Calculations on N substitution for O at the (110) twin boundary in m-HfO2 (substituting on the most open O site, charge -1, one solute atom per 1.15 nm²) with r2SCAN (remark: not checked against measurements; no finite-size charge correction) yield a bulk-to-segregation-site energy difference for the solute, substitutional in bulk HfO2 as reference (negative = exothermic segregation) of 0.01 eV.